Calculated properties

Mo3S4Se4Ta (#156), (0001) biaxial strain, ε = -2% / GFN1-xTB (tight binding) (remark: doubtful: it relaxed to a cell whose proportions differ from the given one's by over 8%) / density of states within about 0.4 eV of the Fermi energy: 0.274 states/eV per atom / strain energy Es: 8.305 meV per atom / average of the two in-plane principal stresses (tension taken as positive): -3.642 GPa
In4SSeTe2 (#42), (010) biaxial strain, ε = -1% / PBEsol / strain energy Es: 1.570 meV per atom / average of the two in-plane principal stresses (tension taken as positive): -0.704 GPa
ordered Sn0.4375Si0.5625 (#160), (0001) biaxial strain, ε = -1.5% / PBEsol / strain along the (0001) plane normal: 0.888 %
HfMo2N4W (#10), shear strain of +4.5% between the [010] and [100] directions / PBE / ⟨dNN⟩: 2.197 Å / shortest center-to-vertex distance in the W coordination polyhedron: 2.187 Å / longest W–neighbour distance in the first coordination sphere: 2.195 Å